DFT results

the aqueous cleavage of the Si-O bond of Si(OH)3-OSiH3 (a cluster model of SiO2) by HF with acetic acid, 3 further explicit waters, etchant at 1 mol/L, its parts already together, associative path
functional: r²SCAN-D4/SMD//B3LYP-D4
remark: this method missed its lab check; a structure keeps a stray imaginary mode
second-intermediate free energy referenced to the free reactants (adduct, 25 °C): 14.2 kJ/mol